Sc$_3$Mn$_7$B$_2$ [No. 166]
functional: r²SCAN
Drude plasma frequency: 1.12 eV
root-mean-square Fermi velocity: 1.11 ×10⁵ m/s
product of resistivity and mean free path: 48.0 ×10⁻¹⁶ Ω m²
lowest Drude plasma frequency: 1.01 eV
plasma frequency along the direction where it is highest: 1.17 eV
product of bulk resistivity and mean free path (ρ$_{0λ}$) along the optimal axis: 46.4 ×10⁻¹⁶ Ω m²

Ca$_3$Pd$_4$Ge$_4$ [No. 71]
functional: r²SCAN
Drude plasma frequency: 4.23 eV
root-mean-square Fermi velocity: 5.85 ×10⁵ m/s
product of resistivity and mean free path: 16.8 ×10⁻¹⁶ Ω m²
lowest Drude plasma frequency: 3.03 eV
plasma frequency along the direction where it is highest: 4.98 eV
product of bulk resistivity and mean free path (ρ$_{0λ}$) along the optimal axis: 12.4 ×10⁻¹⁶ Ω m²